First-principles data

formula; symmetry; system; theory; remark; result
sapphire (Al2O3); -; substitutional Mg on the Al site complexed with substitutional F on the O site, charge -1, spin 1/2, about C1 symmetry, nucleus: O with 4 Al at 1.85 to 2.02 Å, 2.02 Å from the atom with the most spin; r²SCAN on HSE06 geometries; this charge is never the stable one; "quadrupole coupling eQVzz/h of ¹⁷O 2.33 MHz; net spin on the atom (in its Voronoi cell) 0.046 electrons"
m-O2Zr; -; substitutional Nb on the Zr site complexed with substitutional C on the O site, charge 0, spin 1/2, on the O site with 4 Zr at a mean 2.21 Å, about C1 symmetry, nucleus: O with 1 Nb at 2.03 Å and 2 Zr at 2.10 to 2.16 Å, 2.74 Å from the atom with the most spin; r²SCAN on HSE06 geometries; this charge is never the stable one; "quadrupole coupling eQVzz/h of ¹⁷O -1.51 MHz; net spin on the atom (in its Voronoi cell) 0.017 electrons"
anatase (O2Ti); -; substitutional Cr on the Ti site, charge +1, spin 1/2, about Cs symmetry, nucleus: O with 3 Ti at 1.92 to 2.00 Å, 4.1 Å from the atom with the most spin, mean of 2 alike; r²SCAN on HSE06 geometries; -; "quadrupole coupling eQVzz/h of ¹⁷O -0.98 MHz; net spin on the atom (in its Voronoi cell) -0.003 electrons"
HfZrO4; Pc; Al on Zr's site next to Ga on Hf's site, polar orthorhombic phase, Hf and Zr in alternate (001) planes, charge -1, spin 1/2, about C1 symmetry, nucleus: O with 1 Al at 1.95 Å and 1 Zr at 2.42 Å, with the most spin; r²SCAN on HSE06 geometries; this charge is never the stable one; "quadrupole coupling eQVzz/h of ¹⁷O -13.0 MHz; net spin on the atom (in its Voronoi cell) 0.814 electrons"
baddeleyite-type HfO2; -; substitutional Ca on the Hf site complexed with substitutional C on the O site, charge 0, spin 1, on the O site with 3 Hf at a mean 2.08 Å, about C1 symmetry, nucleus: O with 3 Hf at 2.02 to 2.10 Å, 2.67 Å from the atom with the most spin; hybrid DFT (HSE06); the sign means little, as η is near 1; "quadrupole coupling eQVzz/h of ¹⁷O -0.83 MHz; field-gradient asymmetry η 0.97"
ZrSiO4; I41/amd; vacancy of O next to a vacancy of O, charge -1, spin 1/2, about C2 symmetry, nucleus: O with 1 Si at 1.68 Å and 2 Zr at 2.16 to 2.21 Å, 4.41 Å from the atom with the most spin, mean of 2 alike; r²SCAN on HSE06 geometries; this charge is never the stable one; "quadrupole coupling eQVzz/h of ¹⁷O -2.49 MHz; net spin on the atom (in its Voronoi cell) -0.001 electrons"